Simulation summary

[GGA-PBE] Hf₂Pt₂In [P4/mbm]: ρ_calc = 14.65 g/cc, energy relative to competing phases = -18 meV/atom, atomization energy per atom = 6.15 eV atom⁻¹, N(EF) = 0.44 per eV per atom
[GGA-PBE] Rb₂WCl₆ [Fm3̄m]: net magnetization = 0.22 μ_B/atom
[r2SCAN+D4] PBr₂Cl [P2₁2₁2₁]: formation energy from the elements = -0.55 eV atom⁻¹
[HSE] Ra2AcSbO6 [P63mc]: net magnetization = 0.00 μ_B/atom
[r2SCAN+rVV10] ScTa₂O₆Br [Cmcm]: formation energy from the elements = -3.02 eV atom⁻¹
[r2SCAN+rVV10] ScZr₂Cl₇ [P312]: volume = 24.6 Å^3/atom
[r²SCAN] Pb₂MnTeO₆ [Fm3̄m]: net magnetization = 0.00 μ_B/atom
[r²SCAN] Fe2CoGa [F-43m]: largest atomic magnetic moment = 2.79 μB, magnetization = 1.59 T, absolute spin polarisation at the Fermi level = 51 %, ferromagnetic stabilization energy relative to the lowest competing magnetic order = 104 meV per magnetic atom [experimental value: Fe2CoGa (L2_1, Fm-3m): saturation moment per atom = 1.27 μB]
[r2SCAN+U] Co₃F₈ [Cmmm]: ρ_calc = 4.10 g/cc, energy relative to competing phases = 25 meV/atom
[r²SCAN] TiOsGe [Ima2]: formation energy from the elements = -0.58 eV atom⁻¹
[DD-r2SCANH with spin-orbit coupling] AcSCl [Pnma]: minimum direct energy gap less the fundamental gap with the dielectric-dependent hybrid DD-r²SCANH = 0.17 eV
[r²SCAN] U2TiO6 [P2/c]: ρ_calc = 9.05 g/cc, energy relative to competing phases = 22 meV/atom, atomization energy per atom = 7.17 eV atom⁻¹
[r2SCAN+rVV10] RbAgPa₂Se₆ [P3̄1m]: ρ_calc = 5.55 g/cc, energy relative to competing phases = 24 meV/atom, atomization energy per atom = 4.71 eV atom⁻¹
[r²SCAN] Ag2TcBr6 [Fm-3m]: volume = 28.0 Å^3/atom
[r²SCAN] UO₃ [P2/m]: ρ_calc = 6.31 g/cc, energy relative to competing phases = 25 meV/atom, atomization energy per atom = 6.69 eV atom⁻¹ [experimental value: UO3 (UO3(I), hexagonal, P-3m1): density = 8.34 g/cm³ (calculated from X-ray cell, X-ray diffraction)]
[HSE] NaOH [P4mm]: calculated energy band gap = 4.59 eV
[GGA-PBE] LiGaSe₂ [I4̄2d]: ρ_calc = 4.05 g/cc, energy relative to competing phases = -74 meV/atom, atomization energy per atom = 3.29 eV atom⁻¹ [experimental value: LiGaSe2 (Pna21): density = 4.24 g/cm³ (single crystal, calculated from X-ray cell)]
[r²SCAN] CuB₄AsS₃ [Pm]: net magnetization = 0.00 μ_B/atom
[DD-r2SCANH with spin-orbit coupling] Li4Cu2Se3 [I-4m2]: minimum direct energy gap less the fundamental gap with the dielectric-dependent hybrid DD-r²SCANH = 0.00 eV
[r2SCAN+rVV10] Ba₂HgAs₂ [Ibam]: modulus of elasticity in shear = 17 GPa, Young's modulus (Y) = 45 GPa
[r²SCAN] Na3PO4 [Pmn21]: calculated energy band gap = 4.62 eV
[r²SCAN] U₂Mn₃Si [P6₃/mmc]: largest atomic magnetic moment = 2.60 μB, magnetization = 0.33 T, absolute spin polarisation at the Fermi level = 45 %
[r2SCAN+rVV10] anti-La2O3-type Mg₃N₂: formation energy from the elements = -0.83 eV atom⁻¹ [experimental value: Mg3N2 (Ia-3): formation enthalpy = -461.2 kJ/mol (298 K)]
[r²SCAN] Sc₄Hf₃O₁₂ [P1̄]: modulus of elasticity in shear = 81 GPa, Young's modulus (Y) = 214 GPa
[r²SCAN] Mg₂NbNi₃Sb₃ [Imm2]: formation energy from the elements = -0.49 eV atom⁻¹
[r²SCAN] Sb₂S₃ [Pnn2]: net magnetization = 0.00 μ_B/atom
[vdW-DF-cx] Sr₂ZrN₂ [P3̄m1]: formation energy from the elements = -1.15 eV atom⁻¹
[r2SCAN+rVV10] Mn2O3 [Iba2]: ρ_calc = 5.10 g/cc, energy relative to competing phases = 64 meV/atom, atomization energy per atom = 5.15 eV atom⁻¹ [experimental value: Mn2O3 (Ia-3): cohesive energy = 2267.9 kJ/mol, or 4.701 eV per atom (298.15 K, atomisation enthalpy at 298 K); Mn2O3 (α, Ia-3): density = 4.89 g/cm³ (298 K)]
[r2SCAN+rVV10 with independent particles and HSE06's gap] Ba₂BiH [P4/nmm], gap: HSE06, wavelength: 589, thickness: 500: IPA optical dielectric constant = 8.97
[r2SCANh] RbInSe2 [C2/c]: net magnetization = 0.00 μ_B/atom
[r²SCAN] ZrFe2P2 [I4/mmm], no spin: ρ_calc = 6.98 g/cc, atomization energy per atom = 5.15 eV atom⁻¹, N(EF) = 0.411 per eV per atom
[r²SCAN] NaBSe₂ [Pmna]: formation energy from the elements = -0.62 eV atom⁻¹